Simulation summary

crystal  space group  case  functional  remark  result
zinc-blende GaN  F-43m  +1% uniaxial strain along [111]  GGA-PBEsol  -  strain-induced change in total energy 1.238 meV per atom; σ_uniaxial (tensile > 0) 3.608 GPa
GaBiO₃  Imma  -  GGA-PBE  doubtful: it includes the strain energy of another functional's geometry  relative energy E_rel (reference: Pm3̄m structure) -125.0 meV per atom
Sn₂GePb  P3m1  uniaxial strain ε = -3% along [0001]  rev-vdW-DF2  -  mean atomic volume 34.7 Å^3/atom
VCuLa₂S₆  Fm3̄m  -  GGA-PBEsol  -  mass density 5.032 g/cm^3; mean distance to the closest neighbouring atom 2.483 Å; a 9.172 Å; mean bond length between the V site and its 6 nearest neighbours 2.292 Å